{"compound": "Cs3Tb2DyS6", "space_group": "C2/m", "system": "Cs-on-Tb antisite", "method": "r2SCAN+rVV10 with HSE06 band edges", "remark": "further charges may be stable", "zero-phonon transition energy for electron capture by the q = -1 defect [eV]": 1.83, "E_rel (e⁻ capture at q = -1) [eV]": 0.51, "mean phonon energy ħω for electron capture at q = -1 [meV]": 20, "S (Huang–Rhys, lower bound) for e⁻ capture at q = -1": 25.6, "classical activation energy for non-radiative electron capture by a centre of charge -1 [eV]": 0.86, "PL peak position for radiative electron capture by the -1 charge state [eV]": 1.32}